{"formula": "Ti₃CoN", "sg": "Cmcm", "xc": "r²SCAN", "magnetic moment [μB per atom]": 0.0}
{"formula": "Sr₂EuTe₃", "sg": "P3̄m1", "xc": "r2SCAN+rVV10", "magnetic moment [μB per atom]": 1.2}
{"formula": "Ba4Zn3Ga5", "sg": "P-6m2", "xc": "r²SCAN", "magnetic moment [μB per atom]": 0.0}
{"formula": "RbCeRuH6", "sg": "F-43m", "xc": "r²SCAN", "magnetic moment [μB per atom]": 0.1}
{"formula": "FeCo", "sg": "Imma", "xc": "r²SCAN", "magnetic moment [μB per atom]": 2.4, "experimental value": "FeCo (ordered CsCl type, Pm-3m): saturation moment per atom = 2.5 μB (298 K, atomically ordered, approximate value)"}
{"formula": "Ba4ScRe2O12", "sg": "R-3m", "xc": "r²SCAN", "magnetic moment [μB per atom]": 0.1}
{"formula": "V2Ru3Ga", "sg": "P4/mmm", "xc": "r²SCAN", "magnetic moment [μB per atom]": 0.1}
{"formula": "V₅Ru₆Sb", "sg": "C2/m", "xc": "r²SCAN", "magnetic moment [μB per atom]": 0.0}
{"formula": "TiMnRu₂", "sg": "P4/mmm", "xc": "r²SCAN", "magnetic moment [μB per atom]": 0.0}
{"formula": "ordered Na₀.₅Li₁.₅PaTe₃", "sg": "C2/m", "xc": "r2SCAN+rVV10", "magnetic moment [μB per atom]": 0.0}
{"formula": "KIn2TiBr6", "sg": "P-1", "xc": "r2SCAN+U+rVV10", "magnetic moment [μB per atom]": 0.1}
{"formula": "NaCu₂UCl₈", "sg": "P1̄", "xc": "r2SCAN+U", "magnetic moment [μB per atom]": 0.0}
{"formula": "Mn₃Co", "sg": "I4/mmm", "xc": "r²SCAN", "magnetic moment [μB per atom]": 1.2}
{"formula": "FeAl2", "sg": "Cmcm", "xc": "r²SCAN", "magnetic moment [μB per atom]": 0.5}
{"formula": "Sr₂Cu(HSeO₃)₂(SeO₃)₂", "sg": "P1̄", "xc": "r2SCAN+U", "magnetic moment [μB per atom]": 0.0}
{"formula": "Rb₄Ac₃NpTe₈", "sg": "R3̄m", "xc": "r2SCAN+rVV10", "magnetic moment [μB per atom]": 0.2}